DFT results

Formula; Symmetry; System; Method; Remark; Result
β-Si3N4(0001) with NH2 and NH coverages of 6.0 and 6.0 nm⁻²; -; "band of the scissor of NH2 bonded to two Si (one mode per cell) at the reacting site after the step N-MoF5* + N2H4 → N-MoF4(NHNH2)* + HF (earlier: MoF6 binds at N-H and loses F as HF; one surface proton had also moved), 1.5 nm² cell"; r2SCAN+rVV10; "not checked against measurements; the product may have lower forms"; surface-normal component of the infrared intensity per cell 40 km/mol
removal of a neutral OH fragment from RhF2(OH)⁺ in vacuum to leave RhF2⁺; -; -; ωB97M-V//ωB97X-D3(BJ); "not checked against measurements; a ground state's spin is unsure"; E_diss at 0 K 1.93 eV
amorphous InGaZnO_x (In/Ga/Zn molar ratio 3/1/2); -; "Ga atom (bonded to 5 O; 2.38 Å from the defect) at an O vacancy holding one H (charge -1; as H on metal; the missing O was bonded to 2 In and 1 Ga; nearest metals In at 2.0 Å, In at 2.3 Å, Ga at 2.4 Å, Ga at 3.0 Å and Zn at 3.5 Å)"; r2SCAN meta-GGA; "not checked against measurements; a learned potential made the glass; metals trap two of the electrons, and in HSE06 such forms are almost never as stable as charge +1; without the cell's charged background, about 0.2 eV higher per unit of positive charge; with the core hole its sign may differ"; "initial-state Ga 1s core-level binding energy shift relative to the Ga average in the defect-free film 0.10 eV; Ga 1s binding energy shift in the initial-state approximation, relative to the same atom without the defect 0.24 eV"
gas-phase reaction Y(OMe)3 → Y(OMe)2 + OMe; -; -; ωB97M-V//PBE0-D3(BJ); not checked against measurements; "DH_298 (bond dissociation enthalpy) 460.0 kJ mol⁻¹; ΔrG (298 K, 1 bar) 418 kJ mol⁻¹; ΔrG (500 K, 1 bar) 387 kJ mol⁻¹; ΔrG (700 K, 1 bar) 356 kJ mol⁻¹"
MgAg2In; Fm-3m; -; RPBE; "not checked against measurements; the phonons aren't converged; the lattice has imaginary phonons at 295 K in one or more functionals"; product of bulk resistivity and electron mean free path, ρ₀λ, for constant mean free path 12.6 ×10⁻¹⁶ Ω m²
pristine p(2×2)-reconstructed Si(100) with buckled dimers; -; "surface Si atom (bonded to 3 Si, and to Cl of the adsorbate; 0.3 Å below the adsorbate-free surface's top heavy atom) beside the adsorbed product of the step SiMe3Cl → SiMe3* + Cl*, coverage 0.85 per nm²"; r2SCAN+rVV10; the product may have lower forms; "length of the shortest silicon–silicon bond 2.36 Å; longest Si–Si bond length 2.41 Å; d(Si–Cl_ads) 2.09 Å"
HF adsorbed on fluorinated anatase TiO2(001), with 4.7 terminal F per nm²; -; coverage 0.78 per nm², intact; r2SCAN+rVV10; the real surface's reconstruction is left out; "minimum F-Ti distance between adsorbate F and surface Ti 2.11 Å; shortest F-H···F hydrogen bond length, from the adsorbate's H to the acceptor 1.50 Å; largest Δr(F–H) upon adsorption 0.071 Å"
Σ9 (221)[1-10] symmetric tilt grain boundary in CsCl-type RhAl; -; -; r2SCAN meta-GGA; not checked against measurements; ideal work of separation 3.14 J/m2